Computed values

We ran GW (G₀W₀@r2SCAN) on Sr-hardystonite (Sr₂ZnSi₂O₇) and found that its calculated minimum direct energy gap is 7.50 eV, its Z_VBM is 0.80, its quasiparticle residue at the bottom of the conduction band is 0.86, its calculated band gap in the presence of spin-orbit coupling is 7.08 eV and its calculated direct band gap with SOC is 7.49 eV.